blue gold (AuIn₂); DFT (PBEsol); D(E) averaged from about 0.2 eV below to about 0.2 eV above EF: 0.347 states/eV per atom; average band velocity magnitude at EF: 11.40 10⁵ m/s; intraband plasma frequency ωp (isotropic average): 7.386 eV; ⟨ρλ⟩ (orientational average): 11.18 10⁻¹⁶ Ω m²
rutile NbO2 (P42/mnm), on the lattice of MoO2; r2SCAN meta-GGA; D(E) averaged from about 0.2 eV below to about 0.2 eV above EF: 0.781 states/eV per atom
FeRhPt₄ (Amm2, no. 38), lattice fixed to that of FeRhNi₄; HISS; D(E) averaged from about 0.2 eV below to about 0.2 eV above EF: 0.276 states/eV per atom; spin polarization around the Fermi energy: -34.24 %; max. atomic spin moment ms: 3.597 Bohr magnetons
V₄InGeN₂ (P-6m2, no. 187); r2SCAN meta-GGA; D(E) averaged from about 0.2 eV below to about 0.2 eV above EF: 0.790 states/eV per atom
TiPd₂In (Fm-3m, no. 225); HSE06 hybrid DFT; D(E) averaged from about 0.2 eV below to about 0.2 eV above EF: 0.656 states/eV per atom; average band velocity magnitude at EF: 4.088 10⁵ m/s; arithmetic mean of the Voigt and Reuss shear moduli: 36.63 GPa; E_VRH: 102.0 GPa; elastic stiffness constant C11: 175.6 GPa; elastic stiffness constant C12: 147.8 GPa
MgCoO₂ (P4/mmm, no. 123); DFT-LDA (remark: not the ground state); D(E) averaged from about 0.2 eV below to about 0.2 eV above EF: 1.097 states/eV per atom; average band velocity magnitude at EF: 1.658 10⁵ m/s; spin polarization around the Fermi energy: -69.28 %; max. atomic spin moment ms: 1.987 Bohr magnetons
CaIr₂SiGe (I4mm, no. 107); HISS; D(E) averaged from about 0.2 eV below to about 0.2 eV above EF: 0.200 states/eV per atom
niobium arsenide (R3m, no. 160); DFT-LDA; D(E) averaged from about 0.2 eV below to about 0.2 eV above EF: 0.533 states/eV per atom; average band velocity magnitude at EF: 3.137 10⁵ m/s